Simulation summary

Crystal & Symmetry & System & Functional & Remark & Result & expt. \\
\hline
CdPbZr6 & P4/nmm & superlattice with a 2 + 2 repeat & PET-MAD-S 1.6 (machine-learned potential) & - & formation enthalpy -0.2 eV/atom & - \\
Sr2InSi & Amm2 & - & r²SCAN-L & - & mean atomic volume 32 Å^3/atom & - \\
cubic perovskite potassium tantalum oxide & - & - & r2SCAN & - & reflectance R at λ = 589 nm 16.08 %; n(589 nm) 2.339; optical extinction coefficient at a wavelength of 589 nm 0.000 & refractive index = 2.229 (single crystal, at 633 nm) \\
CdCoNiIn & F-43m & - & OFR2 & not the ground state & DOS within ~0.4 eV of E_F 0.614 states/eV per atom; spin polarisation near the Fermi level -25.78 %; largest single-site spin moment (m_max) 1.115 Bohr magnetons & - \\
Sr3Ca3SeTeS4 & C2 & superlattice with a 2 + 2 repeat & PET-OMat-S (machine-learned potential) & - & formation enthalpy -2.0 eV/atom & - \\
InSb2Se & - & sheet & r²SCAN+D4 & - & DOS within ~0.2 eV of E_F 0.582 states/eV per atom & - \\
In2GaAlSb2As2 & Cm & superlattice with a 2 + 2 repeat & PET-OMAD-S (machine-learned potential) & - & mean atomic volume 28 Å^3/atom & - \\
Ca2Eu2As2O & Cmm2 & 2 + 2 superlattice & PBEsol & - & mean Ca NN distance 2.455 Å & - \\
Nb4C3 & R-3m & - & HSE06 & - & computed energy gap 0.0 eV & - \\
Mg2Zn2S2SeTe & Pmm2 & 1 + 1 superlattice & r2SCAN & - & CBM effective mass 0.21 m_e & - \\
CsCl-type RuSi & Pm-3m & - & EV93 & - & DOS within ~0.4 eV of E_F 0.148 states/eV per atom & - \\
Mn2CoRhZn4 & P4/mmm & superlattice with a 2 + 2 repeat & HSEsol & - & computed energy gap 0.0 eV & - \\
FeCoGaGe & P4/mmm & superlattice with a 2 + 2 repeat & PBEsol+DMFT & - & max. long-lived d moment (PM state) 0.247 Bohr magnetons; largest equal-time local magnetic moment of any d shell 1.696 Bohr magnetons; QP mass enhancement 1.497 & - \\
SrH2S2 & - & sheet, parallel-stacked bilayer, H on top of Sr & r²SCAN+D3(BJ) & - & CBM depth below vacuum 1.3 eV & - \\
In3GaTeSeS2 & Pm & superlattice with a 2 + 2 repeat & MN12-SX & - & computed energy gap 1.2 eV & - \\
TaNb3Ni4 & I4mm & - & r²SCAN+rVV10 & - & mean atomic volume 14 Å^3/atom & - \\